At the DFT-LDA level, Mg-substituted wurtzite ZnS (25% cation-site substitution) (0 GPa, one Zn36Mg12S48 quasirandom supercell, spatially uniform +P to −P switching through P6_3/mmc) (remark: the same calculation in r2SCAN+rVV10 missed its lab check; real films switch at far lower fields) shows an intrinsic switching field from the maximum slope of the energy path, forward of 34.9 MV/cm and an ideal coercive field from the steepest point of the switching energy profile, backward of 34.7 MV/cm.
According to LAK on r2SCAN geometries, a Ga atom (bonded to 4 O; 2.82 Å from the defect) at an O vacancy holding one H (charge +1; as H on metal; the missing O was bonded to 2 Ga and 1 Zn; nearest metals Ga at 1.8 Å, Zn at 2.0 Å, Ga at 2.8 Å, Ga at 3.5 Å and Ga at 3.6 Å) in amorphous Ga-Zn oxide (Ga:Zn = 1:1) (remark: such values missed their lab check; a learned potential made the glass) has a ⁷¹Ga quadrupole coupling C_Q (eQV_zz/h) of 25.2 MHz.
According to harmonic transition-state theory on rev-vdW-DF2, the reaction O2* → 2 O* on Ir(211) precovered with 1.6 (MeCp) per nm² (1.82 nm² cell) (remark: this method missed its lab check on clean surfaces' barriers; no saddle was found on the path) has a base-10 logarithm of the per-site reverse rate constant in s⁻¹ at 300 °C and unit coverages of -9.6.
At the r2SCAN on HSE06 geometries level, a Pd-on-Al substitution (Pd_Al) in w-aluminum nitride (charge 0, spin 3/2, about C3v symmetry, nucleus: Pd with 4 N at 2.08 to 2.10 Å, part of the defect and with the most spin) (remark: transition-metal guests' couplings missed their lab check; the orbital term is left out, and may be large) shows an anisotropic hyperfine parameter b for ¹⁰⁵Pd (A∥ = a + 2b) of 1.38 MHz.